{"formula": "α-cristobalite SiO2(101) surface with 4.9 single silanol groups per nm²", "case": "band of the antisymmetric Si-O stretch of O bonded to C and Si (mixed with the O-C stretch of CH3 bonded to O; one mode per cell) at the reacting site after the step O-H* + SiPh(OMe)3 → O-SiPh(OMe)2* + MeOH, 1.6 nm² cell", "xc": "r²SCAN+rVV10", "remark": "not checked against measurements; the product may have lower forms", "absolute IR intensity A per cell (E-field perpendicular to the surface) [km/mol]": 0.9}